barium zirconium tin oxide (Ba3ZrSn2O9) (P-3m1), neutral barium-site vacancy (site 2 of 2), 45-atom cell, from the pure elements by r2SCAN -> defect formation energy 9.82 eV
MoAl5 (P6322), neutral Al vacancy (site 2 of 3), 48-atom cell, Mo-rich by PET-OMat-S (machine-learned potential) -> defect formation energy 1.25 eV